Simulation summary

formula, space group, system, theory, remark, result
amorphous In-Ga-Zn oxide (In:Ga:Zn = 1:1:4), -, "Zn atom (neighbours O at 1.87, 1.88, 2.07 and 2.21 Å; nearest metal Zn at 2.88 Å; 2.3 Å from the defect) at an O vacancy (charge +2; the missing O was bonded to 1 Ga and 3 Zn; nearest metals Zn at 1.8 Å, Zn at 2.3 Å, Zn at 2.3 Å, Ga at 2.3 Å and Ga at 3.2 Å)", HSE06 ΔSCF on r²SCAN geometries, "not checked against measurements; a learned potential made the glass; includes a lasting rearrangement of the glass; without the cell's charged background, about 0.2 eV higher per unit of positive charge", Zn 2p core-level binding energy shift relative to the Zn average in the defect-free film -0.16 eV
Cu2Al3, "P-3m1, no. 164", off-center substitutional O at the Cu site, RPBE, not checked against measurements, "formation energy relative to the most stable O site in the extreme Cu-rich limit, where a native defect has zero formation energy 0.00 eV; formation energy relative to the most stable O site in the extreme Al-rich limit, where a native defect has zero formation energy 0.00 eV; E_f − E_f,min for O sites at mid-range chemical potentials 0.00 eV"
gaseous NbOBr, -, name: bromooxoniobium, ωB97M-V//ωB97X-D3(BJ), -, ground state multiplicity M 3
"indium gallium oxide (amorphous, 3 In per 1 Ga)", -, "H atom (neighbours Ga at 1.61 Å (which has 3 O), In at 1.87 Å (4 O); nearest O at 2.70 and 2.80 Å) at an O vacancy holding two H (charge +2; as one H on metal and a hydroxyl; the missing O was bonded to 1 In and 2 Ga; nearest metals In at 1.8 Å, Ga at 1.8 Å, Ga at 2.7 Å, Ga at 2.9 Å and Ga at 3.5 Å)", r2SCAN, "such values missed their lab check, which had only other elements; a learned potential made the glass", ²H quadrupolar coupling constant (C_Q) 0.099 MHz; asymmetry parameter of the nuclear quadrupole interaction 0.14
Si(111) with a full top-site H termination (one H per top Si atom) after adsorbing 10.4 H per nm², -, "removal of one surface atom as SiH4(g), 1.15 nm² surface cell", r²SCAN+rVV10, "not checked against measurements; a rebuilt layer, which a real surface needn't reach; an upper bound", "lowest-energy removal cost among the sites examined, any ligands taken off the surface 4.05 eV"
titanium disilicide (TiSi2), "Fddd, no. 70", "C54-type structure, setting with b < a < c, sheared along [100] on the (001) plane, remaining stresses relaxed to zero", r2SCAN, -, min. Si-Si distance at max. stress (neighbors defined at zero strain) 2.44 Å; longest Si–Si bond length at peak stress (bonds as defined in the unstrained crystal) 2.79 Å; minimum Ti–Si distance at maximum stress among atoms that are neighbors in the unstrained crystal 2.6 Å; d_max(Ti–Si) at peak stress over pairs that are neighbors at zero strain 2.74 Å
atomic B adsorbed on Rh(111) precovered with 13.9 F per nm², -, 1.01 nm² cell, rev-vdW-DF2, -, minimum adsorbate–surface B–Rh distance 1.94 Å
interstitial O in non-crystalline InGaZnO4, -, "at a site where it rests at charge 0 as a peroxide ion, with O bonded to In at 2.22 Å, and O bonded to Ga at 1.92 Å, Ga at 2.08 Å, In at 2.39 Å", DD-PBE0, "a learned potential made the glass; not checked against measurements, and a related check on crystals missed; a single hole may be bound too weakly; one site in one model; includes a lasting rearrangement of the glass", defect correlation energy U_eff -0.25 eV
amorphous SiCN:H with a hydrogen content of 39 at.% (simulation cell Si36N22C28H54), -, "reaction Si-H + HBr → Si-Br + H2 of one molecule with one Si-H bond, at one 1.49 Å bond picked as typical, with the attacked Si bonded to 2 H and 2 C, and the leaving H to 1 Si, with the molecule beside it, before it reacts", r²SCAN+rVV10, the glass is a bond-switching model, d(Si–H) between the attacked and leaving atoms 1.51 Å; Si(attacked)–Br(molecule) distance 4.13 Å; d(Br_molecule–H_transferred) 1.44 Å; distance between the leaving H and the transferred H 1.70 Å
TS2 for cleavage of the Sn–O bond of the SnO2 model cluster Sn(OH)3-OSn(OH)3 by HBr in water, -, "3 further explicit waters, etchant at 1 mol/L, its parts already together, a path on which the metal first binds the new group; at this point: Sn-O breaks", ωB97M-V/SMD//B3LYP-D4, -, Sn-O Wiberg bond order (bond to the leaving group) 0.05; IAO atomic charge at the Sn centre 1.80 e; intrinsic atomic orbital (IAO) charge of the departing oxygen -0.90 e
the reaction cyclo[BBB]* → BBB* on Ir(211), -, -, harmonic transition-state theory on r²SCAN+rVV10//rev-vdW-DF2, "the same calculation in rev-vdW-DF2 missed its lab check on barriers; no saddle, as the path falls straight to the products", log₁₀ of the forward rate constant kf (s⁻¹) at 200 °C 13.0; log₁₀ of the forward rate constant kf (s⁻¹) at 300 °C 13.1; log₁₀ of the forward rate constant kf (s⁻¹) at 400 °C 13.1; base-10 logarithm of the reverse reaction rate constant in s⁻¹ at 300 °C 6.4
reaction Mo((CH3)3CN)2(CH3NCH2)(N(CH3)2)* → Mo((CH3)3CN)2(N(CH3)2)* + CH3NCH2* on Si-terminated tetragonal MoSi2(112), -, -, harmonic transition-state theory on r²SCAN+rVV10//rev-vdW-DF2, the same calculation in rev-vdW-DF2 missed its lab check on barriers, "log₁₀ of the forward rate constant kf (s⁻¹) at 200 °C 8.4; log₁₀ of the forward rate constant kf (s⁻¹) at 300 °C 9.2; log₁₀ of the forward rate constant kf (s⁻¹) at 400 °C 9.8; log10 of the reverse rate constant in s⁻¹ at 300 °C, per site at unit coverages -2.1"
gaseous Ni(CO)2(N2)⁺, -, "doublet, cation of: dicarbonyl(dinitrogen)nickel", ωB97X-D3(BJ), -, ZPE correction 0.619 eV; lowest harmonic vibrational frequency 50 cm^-1; maximum harmonic vibrational wavenumber 2506 cm^-1
the aqueous cleavage of the Si-Si bond of Si(OH)3-SiH3 (a cluster model of silicon) by water, -, "2 further explicit waters, in pure water, associative path", ωB97M-V/SMD//B3LYP-D4, this method missed its lab check; the change with temperature is unreliable, ΔG‡ at 80 °C (maximum rise in G from the reactants or any prior minimum) 106.6 kJ mol⁻¹; per-bond log10 TST rate (rate in s⁻¹) in water alone at T = 80 °C -2.9; ΔG‡ at 160 °C (maximum rise in G from the reactants or any prior minimum) 123.3 kJ mol⁻¹; per-bond log10 TST rate (rate in s⁻¹) in water alone at T = 160 °C -1.9
"gallium zinc oxide (amorphous, 5 Ga per 1 Zn)", -, "O atom (neighbours Ga at 1.86 Å (which has 4 O), Ga at 1.90 Å (4 O), Ga at 1.97 Å (3 O); 2.76 Å from the defect) at an O vacancy (charge +1; the missing O was bonded to 2 Ga and 1 Zn; nearest metals Ga at 1.8 Å, Zn at 2.0 Å, Ga at 2.7 Å, Ga at 3.2 Å and Ga at 3.7 Å)", LAK on r²SCAN geometries, a learned potential made the glass; this form is never the stable one in HSE06, integrated s spin density within the atom's PAW sphere 0.009 electrons; l = 1 projected spin population in the atom's PAW augmentation sphere 0.069 electrons
reaction of aqueous Si(OH)4 with C2H2O4 to form Si(C2HO4)(OH)3(H2O), -, "ligand, in any protonation state: oxalate", PBE0-D3(BJ)/SMD//B3LYP-D4 with no outer waters, "not checked against measurements, and ωB97M-V/SMD's mean absolute error on binding constants is 8.1 log units", log10(Keq) at T = 25 °C -8.0
CoCl2 (10-14), -, "reaction Co* + 2 Cl* + CH4(g) → Co vacancy + CoCl(CH3)(g) + HCl(g) at a top Co atom (originally bonded to 5 Cl), 1.49 nm² surface cell", RPBE//r²SCAN+rVV10, r2SCAN+rVV10 missed its lab check on which materials etch, "overall reaction energy, normalised to the number of atoms removed 2.74 eV"
a (111) superlattice of rock-salt MgO and BeO, -, "4 and 2 cation planes in turn, stress-free, space group P1, pseudocubic axes a ≤ b ≤ c", r²SCAN+rVV10, not checked against measurements; the rock-salt cell is partly reconstructed; functionals give different space groups, average Mg polar off-centering along a 0.005 Å; mean Mg polar displacement ⟨ub⟩ 0.092 Å; avg. Mg polar shift ∥ c 0.005 Å; P_ion (formal charges) 42.9 μC cm⁻²
the gas-phase oxidative addition IrH(PF3)3 + H2 → IrH3(PF3)3, -, -, r²SCAN-D4 on a saddle from the learned potential OrbMol-v2, not checked against measurements; DFT didn't confirm this saddle, "zero-point-exclusive TS energy relative to the reactants at infinite separation (S = 0 path, elementary step 1 of 2) -7.3 kJ mol⁻¹; zero-point-exclusive TS energy relative to the reactants at infinite separation (S = 0 path, elementary step 2 of 2) -66.5 kJ mol⁻¹"
CO adsorbed on fluorinated rutile TiO2(110) with 5.2 terminal and 5.2 bridging F per nm², -, "intact molecule, surface coverage 0.87 nm^-2", r²SCAN+rVV10, "the surface is metastable, as it has a lower form", minimum non-bonding separation of adsorbate C from surface F 2.99 Å; largest change in carbon-oxygen bond length on adsorption -0.001 Å
wurtzite-type AlN, -, variable-cell relaxation to zero stress, PBEsol, -, "open-circuit LA velocity along c, vL^D 10.84 km s⁻¹"
"pair of bare Cu(111) and, as its reference, amorphous HfO2 with 6.7 OH/nm²", -, "initial uptake of (cyclopentadienyl)tris(dimethylamido)hafnium after the inhibitor 1,3-dimethylimidazol-2-ylidene (100 Pa; a full layer wherever it stays), 10 Pa precursor partial pressure", transition-state theory on optB88-vdW//r²SCAN+rVV10 (no better than guessing on published processes), "r2SCAN+rVV10 missed its lab check on sticking probabilities; first steps on ideal surfaces, not a film's selectivity; one patch of a glass that a learned potential made; the limits are for a further step that takes 1 s or no time; this approach missed its lab check on selectivity; uptake on Cu(111) is rough", lower limit of log10 of the uptake-rate ratio Cu(111)/HfO2 at 250 °C -15.4; upper limit of the log10 uptake-rate ratio Cu(111)/HfO2 at 250 °C -13.5
bare copper(111), -, "reaction HfCl4 → HfCl3* + Cl* at a full inhibitor layer of 1,2,4-triazole (bound by triazole → C2H2N3* + ½ H2; 5.4 per nm²), less one molecule per cell,, supercell area 1.48 nm², p_gas = 10 Pa", transition-state theory on r²SCAN+rVV10, "not checked against measurements; the inhibitors move aside, over an unknown barrier; with estimated vibrations", "Arrhenius parameter Ea for the rate constant from the adsorbed state at 250 °C 0.27 eV; base-10 logarithm of the Arrhenius A factor for reaction from the adsorbed precursor state in s⁻¹ at 250 °C 13.1; log10 k_fwd (k_fwd in s⁻¹, adsorbed reactant) at 250 °C 10.5; base-10 logarithm of the reverse rate coefficient in s⁻¹ at 250 °C 11.6; lg(rf / s⁻¹) per site, reverse reaction excluded, T = 250 °C 4.1"
Co substituting for Rh at the Σ3 (111)[1-10] symmetric tilt grain boundary in CsCl-type RhAl, -, "substituting on the most compressed Rh site, one solute atom per 0.61 nm²", r2SCAN, not checked against measurements, impurity segregation energy with respect to a substitutional lattice site in bulk RhAl (negative if bound) 0.09 eV
Ge(001)-(2×1) surface covered with adsorbed hydrogen, -, "band of the bend of GeH bonded to two Ge (mixed with the bend of H bonded to two Ge; the lower in wavenumber of 2 such; one mode per cell) at the reacting site after the step H* + H* → H2(g) (with both atoms from the first of two neighbouring top atoms that aren't dimerised (GeH-H and GeH-H); each site atom also has an outer H), cell area 2.6 nm²", r²SCAN+rVV10, "not checked against measurements; this method's intensities are noisy on Si and Ge, and weak ones by twofold or more; the product may have lower forms", absolute IR intensity A per cell (E-field perpendicular to the surface) 0.0 km/mol
[Ga(NCS)(H2O)5]²⁺ dissolved in water, -, "octahedral, singlet, ligand bound by 1 N; ligand, in any protonation state: thiocyanate", ωB97M-V/SMD//B3LYP-D4 with no outer waters, -, Ga charge in Knizia's intrinsic atomic orbital scheme 1.37 e; q_IAO(NCS ligand) -0.59 e; ⟨q_IAO⟩ of the H₂O ligands 0.24 e; intrinsic atomic orbital (IAO) charge of the most positive hydrogen 0.454 e
the gas-phase dissociation InMe3(OMe2)⁺ → InMe2(OMe2)⁺ + CH3, -, -, ωB97M-V//ωB97X-D3(BJ), not checked against measurements, dissociation energy at 0 K 0.40 eV
C6H6 adsorbed on Mo(110) precovered with 11.4 O per nm², -, 1.75 nm² cell, rev-vdW-DF2, this method missed its lab check on clean surfaces; the layer has a lower arrangement that the search missed; the clean surface's cell may differ in width, adsorption energy relative to that on the clean surface (positive = destabilized) 1.52 eV
bare tungsten(110), -, "reaction [C5H7O2]* + HfCp(OMe)3 → OMe* + [C5H7O2]Hf(C5H5)(OMe)2* (HfCp(OMe)3 = (cyclopentadienyl)trimethoxohafnium) at a full inhibitor layer of acetylacetone (enol) (bound by Hacac → C5H7O2* + ½ H2; 2.7 per nm²), 1.48 nm² supercell", r²SCAN+rVV10, not checked against measurements, "apparent activation energy relative to the separated reactants 1.57 eV; surface reaction barrier starting from the adsorbed state 2.23 eV; reaction energy with the products still adsorbed, referenced to the separated reactants 0.59 eV"
"clean (010) face of orthorhombic NiSi (Pnma, shortest axis b)", -, "surface Ni atom (bonded to 4 Si, and to C and Zn of the adsorbate; 0.2 Å above the adsorbate-free surface's top heavy atom) beside reacted ZnEt2 (split into C2H5Zn (on Ni and Si) and C2H5 (on Si)), 0.44 nm⁻² coverage", RPBE ΔSCF on r²SCAN+rVV10 geometries, "its lab check passed, but had no case like this; the thin slab distorts; the surface is metastable, as it has a lower form; other products may be lower", ΔEB(Ni 2p3/2) relative to the substrate line -0.78 eV
gas-phase reaction SbCl3(NMe3) → SbCl3 + NMe3, -, -, a collision-limit estimate on ωB97M-V//PBE0-D3(BJ), not checked against measurements, upper limit of log10 k∞ (k∞ in s⁻¹) at 200 °C 11.6; upper limit of log10 k∞ (k∞ in s⁻¹) at 300 °C 12.7
polar orthorhombic (Pca21) HfO2 with Y on 12.5% of the cation sites and compensating vacancies on 3.12% of the O sites, -, "cell relaxed to zero stress, single Hf28Y4O62 SQS, all units switched together through Pbcm, oxygen penetrating the cation planes", r²SCAN+rVV10, -, mean distance moved by the anions relative to the cations 0.760 Å; Z* of an anion averaged over its travel -2.02 e